DFT results

Q: What does r²SCAN+rVV10 give for a surface Al atom (bonded to 3 N, and to Cl of the adsorbate; level with the adsorbate-free surface's top heavy atom) beside reacted AlMe2Cl (split into CH3AlCl (on Al and N) and CH3 (on Al)) on bare (10-10) face of AlN (surface concentration Γ = 1.08 nm⁻²) (remark: other products may be lower)?
A: The minimum bond distance r_min(Al–N) is 1.78 Å, the longest Al–N bond length is 1.89 Å and the length of the Al-Cl bond to the adsorbed species is 2.37 Å.